At the DFT (PBE) level, AlNbTi2 (Fm-3m) shows a magnetic moment of 0.00 μB per atom.

According to HSE06 hybrid DFT, AgYTe2 (R-3m) has a volume of 29.3 Å³ per atom.